crystal  space group  case  method  density of states within about 0.4 eV of the Fermi energy [states/eV per atom]
RuSn<sub>2</sub>  I4/mcm  -  LDA+SOC  0.652
AgAl<sub>7</sub>  R-3m  H<sub>i</sub><sup>0</sup> center, 32-atom cell  TPSS  0.340
Ba<sub>3</sub>Ga<sub>2</sub>  P4/mbm  -  DFT-HSE06  0.939
Sr4Mg4GaSiSn2  Pm  -  DFT-r2SCAN  0.264
NbMo<sub>7</sub>  P4/mmm  W<sub>Nb</sub> center, 1 in 4  r²SCAN+SOC  0.520
CaScPt<sub>2</sub>Ga<sub>2</sub>  P-3m1  Sc<sub>Pt</sub><sup>0</sup> center, 36-atom cell  MS-PBEl  0.571
ScPtCuSn  F-43m  -  DFT-r2SCAN  0.318
Y<sub>8</sub>ZnTe<sub>4</sub>Se<sub>3</sub>  R-3m  Zn<sub>Y</sub><sup>0</sup> center (next to 2 Se, 3 Te and 1 Zn), 32-atom cell  optB88-vdW  0.428
V2MoRu3  P4/mmm  -  DFT-PBEsol  1.098
Ca<sub>3</sub>LaAl<sub>8</sub>  R3m  Ta<sub>Ca</sub> center (next to 12 Al, 3 Ca and 1 La), 8.33% Ta  vdW-DF-cx  0.514
Ta<sub>15</sub>MoSi<sub>8</sub>  Imm2  -  r²SCAN+SOC  0.520
Pt<sub>6</sub>Ge<sub>3</sub>Si  C2/m  Au<sub>Pt</sub> center (next to 3 Ge, 5 Pt and 2 Si), 1 in 18  r²SCAN+SOC  0.335